Calculated properties

In3Ga2AsSb4 [C2, monoclinic], Cd atom occupying a Ga lattice site (site 2 of 2), substitution level 1/6 | DFT (LDA) (remark: doubtful: it includes the strain energy of another functional's geometry) | substitutional energy: 0.51 eV
La2BiTe [I41/amd] | PET-MAD-S 1.6 (machine-learned potential) | second-order elastic constant C44: 10.37 GPa | Hill-averaged Poisson ratio: 0.309 | v_L (polycrystal): 3.263 km/s | transverse sound velocity v_t of the polycrystalline aggregate: 1.715 km/s | Debye characteristic temperature from elastic data: 173.8 K
InSnI3(110) surface [C2/m, monoclinic], film thickness 4.3 Å | DFT-HSE06 | specific surface energy: 0.06 J/m2
MnGe(10-10) surface [P6/mmm, hexagonal], film thickness 15.9 Å | DFT-HSE06 | mean density of states in a window of roughly ±0.2 eV centred on E_F: 0.391 states/eV per atom | spin polarization around the Fermi energy: -11.79 % | maximum local spin moment: 3.590 μB
LuTlPo2 [R-3m], (11-20) surface, 6.6 Å film | DFT-HSE06 | electron affinity (EA): 3.43 eV
HoFe2B2 [I4/mmm, tetragonal] | DFT-PBEsol | net magnetization: 1.02 μB per atom
CaO2, (001) thin film, thickness ≈ 14 Å, Mg substituted for the outermost Ca | HISS | E_vac − E_VBM: 6.85 eV
Fe2PtPd(110) surface [P4/mmm, tetragonal], film thickness 5.7 Å | DFT-HSE06 (remark: doubtful: the run may have ended in a false, metastable or unconverged electronic or spin state) | net magnetization: 1.86 μB per atom
3C-AlN, Mn atom occupying an Al lattice site, substitution level 1/27 | DFT-r2SCAN | lattice parameter a: 4.377 Å | average distance from the dopant site to its 4 nearest neighbors: 1.968 Å | change in cell volume per atom: 0.498 %
Sc2BiSbTe6 [Pm] | r2SCAN+rVV10 | calculated lowest direct bandgap: 0.979 eV
Co3GaAl2In [C2/m] | DFT-r2SCAN | average volume per atom: 13.8 Å3/atom
ordered Cd0.125Zn0.875Te [P3m1, trigonal], Al atom occupying a Zn lattice site (site 5 of 7), substitution level 1/21 | DFT (LDA) | calculated largest eigenvalue gap in the neighborhood of the Fermi level: 0.774 eV | calculated energy separation between the highest filled and lowest empty states: 0.000 eV
Ag2HgGeTe4 [I-42m], (100) surface, 6.3 Å film | DFT-r2SCAN | E_vac − E_VBM: 5.38 eV
Ta3AlC2 [P63/mmc], Hf substituting for Ta (3-fold site), 1 in 24 | DFT-r2SCAN | lattice parameter a: 3.096 Å | cell parameter along the c axis: 19.19 Å | average distance from the dopant site to its 3 nearest neighbors: 2.229 Å | change in cell volume per atom: 0.503 %
Ca2AlNbO6(010) surface [P2_1/c, monoclinic], film thickness 10.8 Å | DFT-PBEsol | specific surface energy: 1.45 J/m2
Sc3AsS2(10-10) surface [P-3m1, trigonal], film thickness 12.9 Å | DFT-PBEsol | mean density of states in a window of roughly ±0.2 eV centred on E_F: 0.487 states/eV per atom